Simulation summary

| compound | symmetry | case | functional | remark | result |
|---|---|---|---|---|---|
| Ni₃Si | Pm3̄m, cubic | strained +2.25% in shear between [110] and [001] | GFN1-xTB (tight binding) | without LO-TO splitting | maximum zone-center phonon frequency (no LO-TO splitting) 164 cm^-1 |
| Zn4SSeTe2 | P-42m | - | Stillinger-Weber (force field) | - | compression modulus 82 GPa |
| SrZn₂O₃ | Immm, orthorhombic | - | TPSSh | - | computed band-gap energy 2.27 eV |
| Cd2HgSe3 | Cc | - | HSE06 | - | computed band-gap energy 0.93 eV |
| CaGaAlSe2S2 | P21 | - | r2SCAN | doubtful: two programs disagree under PBEsol | shortest Ga nearest-neighbour distance 2.272 Å |
| ScTiCu₄GaAl | P4/mmm, tetragonal | - | PBEsol | - | formation energy from the elements -0.37 eV per atom |
| zinc blende CoN | - | at a pressure of 3 GPa | HSE06 | - | computed band-gap energy 0.00 eV |
| Co₂RuSi₂ | I4/mmm, tetragonal | (001) biaxial strain, ε_∥ = +2%, ε_⊥ = 0 | PET-OMat-S (machine-learned potential) | without LO-TO splitting | maximum zone-center phonon frequency (no LO-TO splitting) 486 cm^-1 |
| Sr₂CN₂F₂ | P3̄m1, trigonal | - | HSE06+BSE | - | binding energy E_b of the lowest-energy direct exciton 1.490 eV; refractive index at 589 nm including excitonic effects 1.642 |
| CaAlSbO | P6₃mc, hexagonal | - | SOGGA11 | - | conduction-band effective mass 0.25 m_0 |
| BaPd₂Zn | R3̄m, rhombohedral | - | r2SCAN | doubtful: two programs disagree under PBEsol | c-axis lattice parameter 16.38 Å |
| K₂HgSnSe₄ | I4̄2m, tetragonal | at a pressure of 4 GPa | r2SCAN | without LO-TO splitting | maximum zone-center phonon frequency (no LO-TO splitting) 250 cm^-1 |
| CdAlSbSe | R3m, rhombohedral | (0001) biaxial strain, ε = -1.2% | PBEsol0 | - | computed min. direct gap 1.703 eV |
| NaScO2 | R-3m | at 12 GPa | PBEsol | - | cell volume per atom 14.2 A^3/atom |
| ordered In₀.₂₅Ga₀.₂₅Al₀.₅Sb₀.₅As₀.₅ | Cm, monoclinic | - | optB88-vdW | doubtful: the gap is so narrow that the bands may be inverted | conduction-band effective mass 0.04 m_0 |
| Ca₂CuInS₄ | I4̄2m, tetragonal | - | PBEsol | doubtful | orientationally averaged effective hole mass (harmonic average) 2.373 m_0 |
| Zr₂NbCo₂ | Immm, orthorhombic | (001) biaxial strain, ε = +2.4% | OFR2 | - | D(E) averaged from about 0.2 eV below to about 0.2 eV above E_F 0.873 states/eV per atom |
| ZnCd₂Ge₃As₆ | C2, monoclinic | - | HSE06 | - | cell volume per atom 24.5 A^3/atom |
| BiSbTe₂I₂ | Pm, monoclinic | - | LDA | - | cell volume per atom 35.3 A^3/atom |
| AgAlGeO4 | I-4 | - | DD-RSH-CAM | - | computed band-gap energy 5.86 eV |
| Mg₆ZrO₈ | Fm3̄m, cubic | - | rigid-ion Morse (force field) | - | longitudinal acoustic velocity (polycrystalline average) 7.804 km s⁻¹; S-wave velocity of the polycrystalline material 4.422 km s⁻¹; θ_D from the mean sound velocity 661.0 K |
| Cs2VI3F | Immm | +1% uniaxial strain along [010] | r2SCAN | - | minimum optical phonon frequency ω_min at the Γ point (imaginary modes negative) 27.17 cm^-1 |
| Y2SeS | R3m | - | HSE06 | - | cell volume per atom 22.5 A^3/atom |
| Zn5Ge | C2/m | on the lattice of Pd5Ge | PBEsol | - | average nearest-neighbor distance 2.614 Å; first-shell ⟨d⟩ at the Zn site 2.793 Å |
| Y₂CuGa | Fm3̄m, cubic | - | PET-OMAD-S (machine-learned potential) | without LO-TO splitting | maximum zone-center phonon frequency (no LO-TO splitting) 160 cm^-1 |
| CsCuS | Cmcm, orthorhombic | - | MACE-MPA-0 (machine-learned potential) | - | cell volume per atom 39.8 A^3/atom |
| YTiN | P4/nmm, tetragonal | - | PBEsol | - | cell volume per atom 15.7 A^3/atom |
| Th₂NAsO | P3m1, trigonal | (0001) biaxial strain, ε = +0.5% | r²SCAN+D3(BJ)-ATM | - | minimum optical phonon frequency ω_min at the Γ point (imaginary modes negative) 91.63 cm^-1; ε_∞ (isotropic average) 8.603; orientationally averaged refractive index in the long-wavelength limit 2.933 |
| Mg6SO3Se2 | P1 | at 3 GPa | r²SCAN+D3(BJ)-ATM | - | ε_∞ (isotropic average) 4.240; orientationally averaged refractive index in the long-wavelength limit 2.059 |
| MgTlSb | P4/nmm, tetragonal | - | PBEsol | doubtful: the gap is so narrow that the bands may be inverted | orientationally averaged effective hole mass (harmonic average) 0.182 m_0 |
| Zr₄CN | Cmmm, orthorhombic | (010) biaxial strain, ε_∥ = +2%, ε_⊥ = 0 | r2SCAN | - | minimum optical phonon frequency ω_min at the Γ point (imaginary modes negative) 74.38 cm^-1 |
| ordered Mg₀.₂₅Cd₀.₇₅Se₀.₂₅Te₀.₇₅ | R3m, rhombohedral | strained +2.4% in shear between [112̄0] and [0001] | PBE0 | - | computed min. direct gap 2.300 eV |